DFT results

LDA predicts that rhombohedral Sc2InAlO6 (R3) (R3-type order, 100% pairs of dissimilar atoms) has a configurational energy relative to the ordered R3 structure containing 46% unlike pairs of 9.776 meV per atom.

PBE gives rhombohedral CdZnSn2O6 (R3) (R3-type order, 100% pairs of dissimilar atoms) a configurational energy relative to the ordered R3 structure containing 46% unlike pairs of 12.78 meV per atom.

PBE gives rhombohedral LuGa2AlO6 (R3) (R3-type order, 23% pairs of dissimilar atoms) a configurational energy relative to the ordered R3 structure containing 46% unlike pairs of -5.890 meV per atom.

PET-OMat-S (machine-learned potential) predicts that rhombohedral Mg2AlNbO6 (R3) (R3-type order, 23% pairs of dissimilar atoms) has a configurational energy relative to the ordered R3 structure containing 46% unlike pairs of 20.20 meV per atom.

SevenNet-l3i5 (machine-learned potential) predicts that rhombohedral ScGa2AlO6 (R3) (R3-type order, 23% pairs of dissimilar atoms) has a configurational energy relative to the ordered R3 structure containing 46% unlike pairs of -8.793 meV per atom.

LDA gives rhombohedral Li2NbSbO6 (R3) (R3-type order, 77% pairs of dissimilar atoms) a configurational energy relative to the ordered R3 structure containing 46% unlike pairs of -36.07 meV per atom.

PBE predicts that Li2NbBiO6 (R3) (R3 order with 50% unlike pairs) (remark: doubtful: it includes the strain energy of another functional's geometry) has a configurational energy relative to the ordered R3 structure containing 46% unlike pairs of 76.92 meV per atom.